Computed values

compound & case & functional & remark & result \\
\hline
Cu(100) slab, initially bare, with S surface coverage of 3.9 atoms per square nanometre & reaction S(g) → S(surface), 1.01 nm² slab cell & rev-vdW-DF2//r²SCAN+rVV10 & r2SCAN+rVV10 missed its lab check & integral reaction energy at this coverage, averaged from zero coverage -5.00 eV \\
CoSi$_2$(111) with Si–Co–Si trilayer termination and 8.2 Cl atoms nm⁻² adsorbed on the initially clean surface & reaction HCl(g) → Cl(surface) + 1/2 H2(g), 1.10 nm² slab cell & rev-vdW-DF2//r²SCAN+rVV10 & not checked against measurements & integral reaction energy at this coverage, averaged from zero coverage -1.23 eV \\
Nb(110) slab, initially bare, with F surface coverage of 1.1 atoms per square nanometre & reaction F(g) → F(surface), 0.92 nm² slab cell & rev-vdW-DF2//r²SCAN+rVV10 & r2SCAN+rVV10 missed its lab check & integral reaction energy at this coverage, averaged from zero coverage -5.87 eV \\
F-substituted GaN(0001) (1.9 N per nm² → 3 F each, F/Ga_top = 3/4) & reaction N(surface) + 3/2 F2(g) → 3 F(surface) + 1/2 N2(g), 1.05 nm² slab cell & rev-vdW-DF2//r²SCAN+rVV10 & not checked against measurements; the polar slab has an unscreened field & integral reaction energy at this coverage, averaged from zero coverage -9.62 eV \\
initially unpassivated InP(110) with nitrogen adsorbed to an areal density of 2.7 atoms/nm² & reaction N(g) → N(surface), 1.47 nm² slab cell & rev-vdW-DF2//r²SCAN+rVV10 & r2SCAN+rVV10 missed its lab check on metals; a rebuilt layer, which a real surface needn't reach & integral reaction energy at this coverage, averaged from zero coverage -5.05 eV \\
AlN(0001), with three F for every four top Al atoms, after replacing 2.0 N per nm² by 3 F each & reaction N(surface) + 3 HF(g) → 3 F(surface) + NH3(g), 1.00 nm² cell & r²SCAN+rVV10 & not checked against measurements; a rebuilt layer, which a real surface needn't reach; the polar slab has an unscreened field & integral reaction energy at this coverage, averaged from zero coverage -4.71 eV; mean differential reaction energy over the coverage step from 1.0 per nm² to this coverage -4.84 eV \\
initially pristine (10-10) surface of β-Si$_3$N$_4$ in which 4.5 nitrogen atoms per nm² have each been exchanged for 3 Br & reaction N(surface) + 3/2 Br2(g) → 3 Br(surface) + 1/2 N2(g), 1.32 nm² slab cell & r²SCAN+rVV10 & not checked against measurements; a rebuilt layer, which a real surface needn't reach & integral reaction energy at this coverage, averaged from zero coverage -4.30 eV \\
4H-SiC(11-20), clean before adsorbing 0.9 S nm⁻² & reaction H2S(g) → S(surface) + H2(g), 1.07 nm² slab cell & HSE06//r²SCAN+rVV10 & r2SCAN+rVV10 missed its lab check on metals & integral reaction energy at this coverage, averaged from zero coverage -1.02 eV \\
H-terminated Si(110) (one H per top Si atom) with 2.4 H per nm² replaced by I & reaction H(surface) + 1/2 I2(g) → I(surface) + 1/2 H2(g), 1.25 nm² slab cell & RPBE//r²SCAN+rVV10 & r2SCAN+rVV10 missed its lab check on metals & integral reaction energy at this coverage, averaged from zero coverage -0.54 eV \\
(2×1) O/W(110) surface (1/2 ML O in 3-fold hollows) with an additional 21.2 adsorbed F per nm² & reaction HF(g) → F(surface) + 1/2 H2(g), 1.13 nm² slab cell & rev-vdW-DF2//r²SCAN+rVV10 & r2SCAN+rVV10 missed its lab check; a rebuilt layer, which a real surface needn't reach & integral reaction energy at this coverage, averaged from zero coverage -0.55 eV \\
initially bare Si$_{0.5}$Ge$_{0.5}$(100)-p(2×2) with buckled dimers after adsorption of 3.3 O per nm² & reaction H2O(g) → O(surface) + H2(g), 1.23 nm² slab cell & rev-vdW-DF2//r²SCAN+rVV10 & r2SCAN+rVV10 missed its lab check on metals; a rebuilt layer, which a real surface needn't reach; one random arrangement of the alloy & integral reaction energy at this coverage, averaged from zero coverage -1.36 eV \\
MgO(100), initially unterminated, after 5.7 O/nm² were exchanged for 2 Br each & reaction O(surface) + 2 HBr(g) → 2 Br(surface) + H2O(g), 1.41 nm² slab cell & r²SCAN+rVV10 & not checked against measurements; a rebuilt layer, which a real surface needn't reach & mean differential reaction energy over the coverage step from 2.8 per nm² to this coverage -0.77 eV \\